DFT results

formula; case; theory; remark; log10 of the net rate per site in s⁻¹, ignoring competing reactions (150 °C); log10 of the net rate per site in s⁻¹, ignoring competing reactions (250 °C); log10 of the net rate per site in s⁻¹, ignoring competing reactions (350 °C)
amorphous SiO2 with 4.1 OH per nm²; "reaction O-H* + Ru(EtCp)2 → O-Ru(EtCp)* + EtCpH (Ru(EtCp)2 = bis(ethylcyclopentadienyl)ruthenium) at a full inhibitor layer of 2,2,6,6-tetramethyl-3,5-heptanedione (enol) (bound by Hthd + OH* → C11H19O2* + H2O; 1.4 per nm²), less one molecule per cell,, 1.45 nm² cell, gas at 10 Pa"; transition-state theory on HSE06-D3(BJ)//r2SCAN+rVV10; "not checked against measurements; one patch of a glass that a learned potential made; the product can fall back, so it assumes a further step that takes 1 s; the slab has a lower form; with estimated vibrations"; -12.9; -13.2; -12.9